Calculated properties

crystal & space group & functional & strain at the best match to SrTiO3(111) that keeps its symmetry [%] \\
\hline
CrVO$_3$ & R-3, #148 & r2SCAN+U & 4 \\